First-principles data

Formula; System; Functional; Shortest Fe–P bond length, q = 0 [Å]; off-centre displacement of the Fe atom at charge 0 [Å]; Shortest Fe–P bond length, q = -1 [Å]; off-centre displacement of the Fe atom at charge -1 [Å]
zinc-blende AlP; iron substitutional on aluminum (FeAl); DD-RSH-CAM; 2.40; 0.02; 2.42; 0.01